DFT results

Crystal & System & Theory & Sb-F distance [Å] \\
\hline
gaseous SbF & name: antimony monofluoride & ωB97X-D3(BJ) & 1.923 \\